We ran SevenNet-0 (machine-learned potential) on tetragonal EuLiTeH (P4/nmm, #129) and found that its formation energy is -1.1 eV per atom.
When tetragonal MnNi4Cu3 (P4/mmm, #123) is calculated with mBEEF (remark: doubtful: it includes the strain energy of another functional's geometry), the formation energy is 0.0 eV per atom.
As measured, Ti (P6/mmm) has a = 4.625, c = 2.813 Å (ω, hP2, metastable, decompressed). As measured, Ti (α (hcp), P63/mmc) has a density of 4.508 g/cm³ (298 K). We ran r2SCAN on omega-phase Ti and found that its lattice parameter a is 4.570 Å, its lattice parameter c is 2.825 Å, its theoretical density is 4.667 g/cm3, its nearest-neighbor distance averaged over all atoms is 2.701 Å and its mean Ti–neighbor distance (11 nearest neighbors) is 2.898 Å.
When a sheet of ZnSnO3 (two layers, parallel, O over Zn) is calculated with r²SCAN+D3(BJ), the lattice parameter a is 3.254 Å, the nearest-neighbor distance averaged over all atoms is 2.017 Å, the geometric thickness (center to center of the outermost atoms) is 11.14 Å and the interlayer separation d (center to center) is 6.820 Å.
When cubic ordered Nb3Te0.5S0.5 (Pm-3, #200) (superlattice, 1/1 stacking) is calculated with r2SCAN, the volume is 17 Å³ per atom.
When monoclinic IrPtSi2 (P21/c, #14) (superlattice, 2/2 stacking) is calculated with MACE-MPA-0 (machine-learned potential), the polycrystalline shear modulus in the Voigt-Reuss-Hill approximation is 85.29 GPa, the polycrystalline Young's modulus (Hill) is 224.9 GPa, the Poisson's ratio (Hill) is 0.319, the longitudinal sound speed in the polycrystalline material is 5.088 km s⁻¹, the v_t (polycrystal) is 2.626 km s⁻¹ and the Debye temperature derived from elastic moduli is 355.8 K.
We ran HSE06 on rhombohedral Hf3Nb3Sn2 (R32, #155) (superlattice, 1/1 stacking) and found that its volume is 20 Å³ per atom.
When CoCuPtAl2 (Pmn21) (2 + 2 superlattice) is calculated with PET-OMat-S (machine-learned potential), the volume is 13 Å³ per atom.
When orthorhombic Y2Co4SiGe (Amm2, #38) (superlattice, 1/1 stacking) is calculated with r2SCAN, the calculated energy gap is 0.0 eV.
When cubic Nb3Zn (Pm-3n, #223) is calculated with revTPSS (remark: doubtful: it includes the strain energy of another functional's geometry), the formation energy is 0.0 eV per atom.
We ran PBEsol on tetragonal TaMnO2F4 (P4/mmm, #123) (superlattice, 2/2 stacking) (remark: not the ground state) and found that its volume is 15 Å³ per atom.
When triclinic Cd3Hg3S4Se2 (P1, #1) (superlattice, 1/1 stacking) is calculated with PBEsol+D3 (remark: doubtful: it includes the strain energy of another functional's geometry), the formation energy is -0.4 eV per atom.